HSE06 predicts that amorphous Si63Ta37 oxide (remark: a learned potential made the glass) has a computed energy gap including band tails of 4.984 eV.
r2SCAN+rVV10 gives glassy InSnZnOx (In:Sn:Zn = 56:24:20) (remark: a learned potential made the glass) a cv (harmonic, 500 K) of 0.439 kJ/(kg K) and a cv (harmonic, 600 K) of 0.451 kJ/(kg K).
r2SCAN+rVV10 gives glassy Te0.78Ge0.11In0.11 (remark: a learned potential made the glass) a dens. of 5.639 g/cm^3, a Young's modulus E of 20.830 GPa, a mean coordination number of 2.698, a mean nearest-neighbour bond distance of 2.792 Å and an E_form of -0.027 eV atom⁻¹.
r2SCAN+rVV10 predicts that glassy Te0.76As0.1Se0.08In0.06 (remark: a learned potential made the glass; its conductivities tend to be high) has an amorphous limit of thermal conductivity (Cahill–Pohl) at 300 K of 0.24 W m-1 K-1, a Cahill-Pohl minimum thermal conductivity at high temperature of 0.24 W m-1 K-1, a compressional wave velocity of 2.22 km/s and a shear sound velocity of 1.19 km/s.